First-principles data

amorphous HfO₂ with 6.7 OH/nm², reaction [C5H9O2]* + Hf(NMe2)4 → NMe2* + [C5H9O2]Hf(NMe2)3* (Hf(NMe2)4 = tetrakis(dimethylamido)hafnium) at a full inhibitor layer of pivalic acid (bound by tBuCOOH + OH* → C5H9O2* + H2O; 3.3 per nm²), 1.19 nm² periodic slab model; optB88-vdW//r2SCAN+rVV10 (remark: not checked against measurements; a higher saddle may lie on the way; an unconfirmed saddle; one patch of a glass that a learned potential made); transition-state energy (relative to the separated reactants): 1.07 eV; activation barrier (from the adsorbed state): 1.94 eV
amorphous SiO2 with 4.1 OH per nm², reaction O-H* + MoCl5 → O-MoCl4* + HCl at a full inhibitor layer of 2,2,6,6-tetramethyl-3,5-heptanedione (enol) (bound by Hthd + OH* → C11H19O2* + H2O; 1.4 per nm²), 1.45 nm² cell; rev-vdW-DF2//r2SCAN+rVV10 (remark: not checked against measurements; one patch of a glass that a learned potential made; the reference layer relaxed to a lower form; the slab has a lower form); transition-state energy (relative to the separated reactants): 0.59 eV; activation barrier (from the adsorbed state): 1.17 eV; shift of the transition-state energy by the inhibitor (inhibited less uninhibited surface, each at its best site): 0.90 eV; reaction energy (from the separated reactants to the adsorbed products): 0.54 eV; reaction energy (from the separated reactants to the separated products): 0.61 eV
pristine Ru(0001), reaction Ru(EtCp)2 → C14H17Ru* + H* (by C-H scission; Ru(EtCp)2 = bis(ethylcyclopentadienyl)ruthenium) at a full inhibitor layer of N,N-dimethylaniline (bound by PhNMe2 → C8H10N* + ½ H2; 1.9 per nm²), 1.57 nm² periodic slab model; rev-vdW-DF2//r2SCAN+rVV10 (remark: not checked against measurements); transition-state energy (relative to the separated reactants): 0.93 eV; activation barrier (from the adsorbed state): 1.67 eV; shift of the transition-state energy by the inhibitor (inhibited less uninhibited surface, each at its best site): 2.77 eV; reaction energy (from the separated reactants to the adsorbed products): 0.66 eV
Mo native oxide, modeled as a-MoO₃ with 4.1 OH/nm², reaction [C2H5O]* + MoCl5 → Cl* + [C2H5O]MoCl4 at a full inhibitor layer of ethanol (bound by EtOH + OH* → C2H5O* + H2O; 3.4 per nm²), 1.46 nm² periodic slab model; r2SCAN+rVV10 (remark: not checked against measurements; from a constrained structure, not a true saddle; one patch of a glass that a learned potential made; the products lie above the transition state); transition-state energy (relative to the separated reactants): -0.87 eV